Computed values

* Nb8Cr (I4/mmm): LDA density of states within about 0.2 eV of the Fermi energy 1.323 states/eV per atom
* Ni5Mn2Sb (I4/mmm): PBEsol density of states within about 0.2 eV of the Fermi energy 0.776 states/eV per atom, isotropic shear modulus μ (Hill approximation) 89.56 GPa, isotropic Young's modulus in the Voigt–Reuss–Hill (VRH) scheme 231.7 GPa, maximum local spin moment 2.933 μB, ν_VRH 0.294, longitudinal sound speed in the polycrystalline material 5.753 km s⁻¹
* C15 PuNi2 (Fd-3m): r2SCAN density of states within about 0.2 eV of the Fermi energy 1.351 states/eV per atom, near-EF spin polarization 68.00 %, maximum local spin moment 5.205 μB
* Zr4O2SbS (P-6m2), +1.5% shear strain between [0001] and [1-100]: r2SCAN+SOC density of states within about 0.2 eV of the Fermi energy 0.489 states/eV per atom, energy relative to the unstrained structure 0.863 meV/atom, τ 1.142 GPa
* CeHI2 (R3m): rVV10 density of states within about 0.2 eV of the Fermi energy 1.570 states/eV per atom, ⟨vF⟩ 0.202 10⁵ m/s, near-EF spin polarization 100 %, maximum local spin moment 0.974 μB
* Ni2Pt2Co3Mn (No. 115): r2SCAN density of states within about 0.2 eV of the Fermi energy 0.576 states/eV per atom, near-EF spin polarization -51.57 %, isotropic shear modulus μ (Hill approximation) 87.05 GPa, isotropic Young's modulus in the Voigt–Reuss–Hill (VRH) scheme 229.1 GPa, C11 276.0 GPa, C12 167.9 GPa
* PbCuHf (No. 194): r2SCAN-L (remark: doubtful) density of states within about 0.2 eV of the Fermi energy 0.365 states/eV per atom
* In3RhIr2Zr3 (No. 189): HSE06 density of states within about 0.2 eV of the Fermi energy 0.187 states/eV per atom
* B19 VPt (Pmma): PBEsol density of states within about 0.2 eV of the Fermi energy 0.980 states/eV per atom, ⟨vF⟩ 3.147 10⁵ m/s
* Pd4Sr2As3Sb (No. 115): LDA density of states within about 0.2 eV of the Fermi energy 0.524 states/eV per atom
* Mo2VSe2Te4 (No. 156), in the HfMo2Se2Te4 lattice: rVV10 density of states within about 0.2 eV of the Fermi energy 0.256 states/eV per atom, near-EF spin polarization 37.12 %, maximum local spin moment 1.228 μB
* BiSnS (No. 12), 1.5 GPa: r2SCAN+rVV10 density of states within about 0.2 eV of the Fermi energy 0.211 states/eV per atom
* AuHf3N (No. 221): rVV10 density of states within about 0.2 eV of the Fermi energy 0.561 states/eV per atom, isotropic shear modulus μ (Hill approximation) 80.60 GPa, isotropic Young's modulus in the Voigt–Reuss–Hill (VRH) scheme 208.8 GPa, C11 311.4 GPa, C12 99.23 GPa, C44 66.99 GPa
* InRu4Sc5 (No. 123): HSE06 density of states within about 0.2 eV of the Fermi energy 0.429 states/eV per atom, isotropic shear modulus μ (Hill approximation) 59.26 GPa, isotropic Young's modulus in the Voigt–Reuss–Hill (VRH) scheme 153.2 GPa, C11 247.4 GPa, C12 72.04 GPa, C13 78.46 GPa
* Pb2Y (No. 63): HSE06 density of states within about 0.2 eV of the Fermi energy 0.383 states/eV per atom
* NiCo2Cu (No. 119): LDA density of states within about 0.2 eV of the Fermi energy 1.127 states/eV per atom, ⟨vF⟩ 2.505 10⁵ m/s, near-EF spin polarization -68.78 %, isotropic shear modulus μ (Hill approximation) 101.8 GPa, isotropic Young's modulus in the Voigt–Reuss–Hill (VRH) scheme 267.9 GPa, C11 313.7 GPa